Simulation summary

KTlSeO4 [Cmcm] was studied in r²SCAN, where its effective electron mass in the c direction equals 0.76 m_e, its electron effective mass along the a axis equals 1.4 m_e and its electron effective mass along the b axis equals 1.4 m_e.

Cs2RbBi [P6_3/mmc] was studied in r2SCAN+rVV10, where its effective mass of electrons in the (001) plane equals 0.18 m_e and its effective electron mass in the c direction equals 0.14 m_e.

Li3Sr2TaN4 [Pnnm] was studied in r²SCAN, where its electron effective mass along the a axis equals 0.70 m_e, its effective electron mass in the c direction equals 0.71 m_e and its electron effective mass along the b axis equals 1.4 m_e.

Within r²SCAN, K2Na3AuO4 [C2/m] is found to have an effective electron mass at 10° to the [101] direction of 0.48 m_e, an electron effective mass along the b axis of 0.49 m_e and an effective electron mass at 9° to the [10−1] direction of 0.87 m_e.